[r2SCAN] Mn replacing Al at the Σ9 (221) symmetric tilt boundary about [11̄0] in CsCl-type RuAl, replacing the most tightly squeezed aluminum atom, one solute atom for every 0.80 nm² (remark: not checked against measurements): E_seg vs. substitutional solute in bulk RuAl (E_seg < 0: segregation favored) = 0.08 eV